Computed values

- DyTiO3Cl (space group C2/m), holes: HSE06 Seebeck coefficient at 300 K (doping 1e+18 per cm³) 707 μV/K, Seebeck coefficient at 300 K (doping 1e+19 per cm³) 508 μV/K, Seebeck coefficient at 300 K (doping 1e+20 per cm³) 312 μV/K, Seebeck coefficient at 300 K (doping 1e+21 per cm³) 124 μV/K
- BaMg2Si2 (space group I4/mmm): r2SCAN rms displacement along one axis at 0 K (Ba) 0.039 Å, rms displacement along one axis at 0 K (Mg) 0.059 Å, rms displacement along one axis at 0 K (Si) 0.054 Å